Calculated properties

DD-PBE0 on HSE06 geometries gives the (Se_Si + Niᵢ) complex in elemental silicon-I (+1 charge state, S = 1/2, symmetry close to Cs) (remark: probably depends on the cell's size) a total spin population on the Ni atoms of 0.08 electrons, a total spin population on the Se atoms of 0.05 electrons and a total spin population on the Si atoms of 0.88 electrons.